DFT results

## PtGaSi, (101)-oriented film, thickness ≈ 10 Å, indices referred to the ordered cell
HSE06 results
remark: doubtful
electronic DOS in a window of about ±0.2 eV centered on the Fermi energy: 0.397 states/eV per atom

## In3Ga5P7As (space group Pmm2), Zn substituting for Ga (site 4 of 5), 1 in 10
N12 results
remark: doubtful: it includes the strain energy of another functional's geometry
energy of substitution: 0.89 eV